Calculated properties

formula  space group  theory  elastic stiffness c33 [GPa]  elastic stiffness c44 [GPa]  Hill-averaged Poisson ratio  isotropic aggregate VP [km s⁻¹]  S-wave velocity of the polycrystalline material [km s⁻¹]  Debye temperature from elastic constants [K]
RbLiPbCl₆  P312  GGA-PBEsol  15.53  6.45  0.314  2.593  1.350  144.2